Simulation summary

| compound | symmetry | case | method | remark | result |
|---|---|---|---|---|---|
| NaSr2O6I | R-3 | - | PBEsol+D3(BJ) | - | ε(0) 12.5 |
| Zr3GeO8 | Pmmm | - | r2SCAN meta-GGA | - | theoretical density 5.442 g/cm^3; mean nearest-neighbour distance 2.021 Å; unit-cell edge length a 3.171 Å; b-axis length 6.709 Å; unit cell dimension c 6.803 Å; average of the 6 shortest interatomic distances from the Zr site 2.087 Å |
| orthorhombic Cu2GeSe3 | Imm2 | -0.5% biaxial strain in the (001) plane | DFT (PBEsol) | without LO-TO splitting | highest optical phonon frequency at Γ 265 cm⁻¹ |
| CoRhBaSb<sub>2</sub> | I-4m2 | - | HSE06 hybrid DFT | - | bulk elastic modulus 58 GPa |